Calculated properties

substitutional Al on the Ru site at the Σ5(310)[001] symmetric tilt grain boundary of CsCl-type RuAl, 1.18 solute atoms per nm² / RPBE (remark: not checked against measurements) / segregation energy from the same sort of site in bulk RuAl (negative if bound) at the most stable site -1.11 eV